Compound  Functional  Remark  per-path rate constant for interlayer exchange down the step at 25 °C [s⁻¹]  per-path rate constant for interlayer exchange down the step at 100 °C [s⁻¹]  per-path rate constant for interlayer exchange down the step at 250 °C [s⁻¹]  per-path rate constant for interlayer exchange down the step at 400 °C [s⁻¹]
single Ta atom adsorbed at the B step edge (triangular microfacet) of Ir(111)  transition-state theory on r2SCAN+rVV10  this method missed its lab check on barriers; the program warned about an electronic state; the prefactor is assumed, and may be tenfold off  320000  7.9e+06  3e+08  2.2e+09
single tantalum adatom at an A-type step, with its square microfacet, on Re(0001)  transition-state theory on r2SCAN+rVV10  this method missed its lab check on barriers; the prefactor is assumed, and may be tenfold off  250  24000  4.5e+06  8.2e+07